Computed values

Task: estimate the hybrid DFT (HSE06) result for tetragonal (P42/nmc) HfO2 with La on 6.25% of the cation sites and P on 6.25% of the cation sites (stress-free, one quasi-random Hf28La2P2O64 cell) (remark: not checked against measurements; the tetragonal cell is distorted, and is tetragonal only on average).
Answer: calculated bandgap energy (counting any defect levels) 6.08 eV